Simulation summary

PtS (space group P42/m), +2.25% shear strain between [100] and [001]
functional: hybrid DFT (HSE06)
computed energy band gap: 1.26 eV
lab value: PtS (tetragonal, B17, P42/mmc): band gap = 0.64 eV (polycrystal, thermal gap, p-type)

La3AsS3 (space group P21/m), +0.8% [001] uniaxial strain
functional: hybrid DFT (HSE06)
computed energy band gap: 0.82 eV

Hg8Cd2SeS5Te4 (space group Cm)
functional: hybrid DFT (HSE06)
computed energy band gap: 0.00 eV

C7H4BrNS (space group P21)
functional: MS1
computed energy band gap: 2.77 eV

MgHg2Be2Te5 (space group R3m), 4 GPa
functional: hybrid DFT (HSE06)
computed energy band gap: 1.52 eV

MnTe2 (space group Cmce), +1.6% biaxial strain in the (001) plane, other dimensions held
functional: PBEsol+DMFT
computed energy band gap: 0.00 eV

2H-gallium monosulfide, under +4.5% shear between [11-20] and [1-100]
functional: TASK
computed energy band gap: 2.50 eV
lab value: unstrained GaS (P63/mmc): band gap = 2.5 eV

Ba2TaO4 (space group I4/mmm)
functional: HSE12s
computed energy band gap: 0.00 eV

germanium disulphide (space group P3121)
functional: DD-PBE0
computed energy band gap: 2.91 eV
lab value: GeS2 (amorphous): optical gap = 3.07 eV

Zr3Mo13 (space group Amm2)
functional: r2SCAN+SOC
computed energy band gap: 0.00 eV

Hf4Ni3 (space group P6/mmm), on the lattice of Ta4Ni3
functional: r2SCAN+rVV10
computed energy band gap: 0.00 eV

ZrTe (space group P-6m2), -3% uniaxial strain along [1-100]
functional: hybrid DFT (HSE06)
computed energy band gap: 0.00 eV

elemental fluorine (space group I4/m)
functional: B1WC
computed energy band gap: 5.88 eV

dibarium trisilicate (space group P21), +1.5% (001) biaxial strain
functional: TASK
computed energy band gap: 7.26 eV

Mo3S4Se2 (space group Cm)
functional: HSE06+D3
computed energy band gap: 1.50 eV

CaTiPb2O6 (space group P4mm), +0.75% (001) biaxial strain
functional: GW (G₀W₀@PBE)
computed energy band gap: 1.39 eV